| Compound | Symmetry | Case | Method | Remark | Substitution energy [eV] |
|---|---|---|---|---|---|
| kesterite copper zinc germanium sulfide | - | Pb-for-Zn substitution (Pb_Zn), 1-in-5 replacement | r2SCAN+rVV10 | - | 2.00 |
| lithium indium tungstate | C2/c | Zn-for-Li substitution (Zn_Li), 1-in-4 replacement | HSE06 | doubtful: it includes the strain energy of another functional's geometry | 2.93 |